DFT results

HSE12s gives Li5RuO4 (C2/m, No. 12) a magnetic moment per atom of 0.30 μ_B/atom.